At the optB88-vdW//rev-vdW-DF2 level, the splitting of adsorbed H2 into 2 adsorbed hydrogen atoms on the rhodium (111) surface carrying 3.0 CH2CHCH2 species per square nanometer (lateral cell area: 1.01 nm²) (remark: the same calculation in rev-vdW-DF2 missed its lab check on clean surfaces' barriers) shows an activation energy of the reverse reaction from the separately adsorbed products of 0.66 eV, an ETS − E(gas-phase reactant) of -0.21 eV and a change in apparent activation energy relative to the clean surface, both measured from the gas phase of 0.15 eV.

According to RPBE//rev-vdW-DF2, the reaction CH3OH* + F* → CH3O* + HF* on Mo(110) precovered with 7.1 F per nm² (1.12 nm² cell) (remark: the layer rearranges into a higher form than its reference, and a lower one may exist; an adsorbed state may be short-lived) has an activation energy of the reverse reaction from the separately adsorbed products of 0.24 eV.

According to RPBE//rev-vdW-DF2, SiH3Cl* → SiH3* + Cl* on Si-terminated tetragonal MoSi2(112) with 16.9 preadsorbed Si atoms/nm² (lateral cell area: 1.24 nm²) (remark: the surface itself rearranges; the layer rearranges into a lower form than its reference; the layer has a lower arrangement that the search missed; counts from the reactant's rearranged layer) has an activation energy of the reverse reaction from the separately adsorbed products of 2.30 eV.

According to RPBE//rev-vdW-DF2, the reaction CH3CH2OH* → CH2CH2OH* + H* on Ru(0001) precovered with 1.9 (EtCp) per nm² (1.59 nm² cell) has an activation energy of the reverse reaction from the separately adsorbed products of 1.49 eV.

According to optB88-vdW//rev-vdW-DF2, the reaction HCl* → Cl* + H* on Si-terminated C54-TiSi2(111) precovered with 7.3 Cl per nm² (lateral cell area: 1.36 nm²) (remark: the same calculation in rev-vdW-DF2 missed its lab check on clean surfaces' barriers; the surface itself rearranges; an adsorbed state may be short-lived; the layer has a lower arrangement that the search missed; counts from the reactant's rearranged layer; the top may be too high, as its layer is in a higher form than the reactant's; may include a further rebuilding of the surface) has an activation energy of the reverse reaction from the separately adsorbed products of 1.39 eV.

According to optB88-vdW//rev-vdW-DF2, the reaction Al(Me-amd)* → Al* + Me-amd* on Al-terminated θ-CuAl2(001) precovered with 8.2 N per nm² (1.46 nm² cell, Me-amd: N,N'-dimethylacetamidinate) (remark: the same calculation in rev-vdW-DF2 missed its lab check on clean surfaces' barriers; the surface itself rearranges; the layer rearranges into a higher form than its reference, and a lower one may exist; an adsorbed atom has sunk below the surface; the saddle has no imaginary mode on a rigid slab; the search may have missed a lower arrangement of the layer; may include a further rebuilding of the surface; the barrier may be too low, as DFT didn't follow the whole path; DFT didn't follow the whole path) has an activation energy of the reverse reaction from the separately adsorbed products of 1.37 eV.